First-principles data

* BaY2Ag3(110) surface [P4/mmm], 7.9 Å film: DFT-LDA work function 2.32 eV